DFT results

- tetragonal SrSc₂Zr₂Sb₂S (space group #139): DFT-r2SCAN bulk modulus B0 77 GPa
- Cu5As2 (space group R-3m): DFT-PBEsol net spin moment 0.0 μB per atom
- trigonal RbSc₃Hf₂N₆ (rubidium scandium hafnium nitride) (space group #164): DFT-r2SCAN relative area of the most exposed facet family in the Wulff construction 53 %, particle elongation (Gibbs–Wulff construction) 1, ECS sphericity 0.74
- monoclinic Hf₉Ta₇N₂₄ (hafnium tantalum nitride) (space group #6): DFT-r2SCAN formation enthalpy -1.5 eV/atom
- trigonal Ta₂CSe (space group #164): DFT-r2SCAN formation enthalpy -0.7 eV/atom
- tetragonal Fe₄CoAs₄ (iron cobalt arsenide) (space group #87): DFT-r2SCAN cell volume per atom 15 Å3/atom
- hexagonal BaZr₈Te₉ (barium zirconium telluride) (space group #187): DFT-r2SCAN surface energy γ of the lowest-energy face in its most stable termination 0.53 J m-2, work function ϕ of the energetically favoured termination of the easiest-to-form crystal face 4.95 eV
- tetragonal CsPdGa₄Ge₂ (cesium palladium gallium germanide) (space group #123), (001) face: r²SCAN+rVV10 E_vac − EF 1.9 eV
- rhombohedral Ga₂ZrSe₄ (gallium zirconium selenide) (space group #160): DFT-HSE06 calculated lowest direct bandgap 1.88 eV, calculated electronic band gap Eg with SOC included 1.01 eV, ρ 4.64 g/cm3, energy relative to the most stable decomposition products 1 meV atom⁻¹
- orthorhombic GaIrO₄ (gallium iridium oxide) (space group #65): DFT-r2SCAN net spin moment 0.0 μB per atom
- rhombohedral SmBN₂ (space group #167): DFT-r2SCAN (remark: 4f moments left out) net spin moment 0.0 μB per atom
- triclinic TlLa₃Mo₆O₂₄ (thallium lanthanum molybdenum oxide) (space group #1): r²SCANh formation enthalpy -2.4 eV/atom
- orthorhombic Ca₂Ta(PO₄)₃ (space group #70): DFT-HSE06 calculated lowest direct bandgap 4.80 eV
- orthorhombic WAlSi (tungsten aluminum silicide) (space group #43), (010) face: DFT-r2SCAN E_vac − EF 4.4 eV
- trigonal aluminium monotelluride (space group #164), neutral Al vacancy, aluminum chemical potential at its upper limit: r²SCAN+rVV10 formation enthalpy 1.0 eV
- orthorhombic BaCaGeO₄ (space group #62): DFT-r2SCAN net spin moment 0.0 μB per atom
- Ag2CdO4 (space group I41/amd): DFT-HSE06 calculated energy band gap 2.0 eV
- cubic Li-La-Pd compound Li₁₆La₆Pd₇ (space group #225): a learned potential, on a structure that the potential relaxed and DFT didn't volume of the MLFF-optimized structure without DFT optimization 18.92 Å3/atom, formation energy from a machine-learning potential on its own relaxed structure without DFT relaxation -0.266 eV/atom, machine-learned force field energy above the hull of competing phases (MLFF-optimised geometry, not optimised by DFT) 114 meV atom⁻¹
- Cs3Rb2Ti8O18 (space group Pm): DFT-r2SCAN density of states at the Fermi level 0.166 per eV per atom
- monoclinic Si₅O₂N₂ (space group #4), neutral N vacancy: DFT-r2SCAN net moment change per monovacancy (ΔM_vac) 1 μ_B
- TlAsO3 (space group R-3): vdW-DF3-opt2 cell volume per atom 16 Å3/atom
- tetragonal Fe₂₈Ga₅Te₈ (iron gallium telluride) (space group #83): DFT-r2SCAN largest local moment 3.01 μ_B, Js 1.22 T, absolute spin polarisation at the Fermi level 19 %, energy advantage of parallel spin alignment over the best alternative arrangement 32 meV per magnetic atom
- tetragonal PbZn₃₁Te₃₂ (lead zinc telluride) (space group #115), (201) face: r²SCAN+rVV10 (remark: may be polar) E_surf 0.5 J m-2
- orthorhombic gadolinium sesquioxide (space group #64): DFT-r2SCAN bulk modulus B0 123 GPa; vs measured: Gd2O3 (C-type cubic, Ia-3): bulk modulus = 188 GPa (B0' fixed at 4)